Calculated properties

LDA predicts that NbSn3S8 in P2/m (remark: doubtful: it includes the strain energy of another functional's geometry) has a formation energy of -0.63 eV per atom.